Computed values

hexagonal SnFe₃, antiferromagnetic order between adjacent (0001) planes by PBEsol → density of states within about 0.2 eV of the Fermi level 0.956 states/eV per atom, largest spin moment on one atom 2.141 μB; vs expt.: SnFe3 (D0_19, P63/mmc): ordered moment 2.27 μB (for Fe, 77 K)
Co3Pt2Cu3 (P-4m2), +2.25% uniaxial strain along [001], other dimensions held by PBEsol → density of states within about 0.2 eV of the Fermi level 1.100 states/eV per atom, spin polarisation near the Fermi level -64.86 %, largest spin moment on one atom 1.792 μB, uniaxial stress, positive in tension 6.139 GPa
La2WS6 (R-3), at 4.5 GPa by rSCAN (remark: doubtful) → density of states within about 0.2 eV of the Fermi level 0.159 states/eV per atom
intermetallic CaMg₃ (Fm3̄m) by PBE → density of states within about 0.2 eV of the Fermi level 0.561 states/eV per atom, mean Fermi velocity 6.408 10⁵ m/s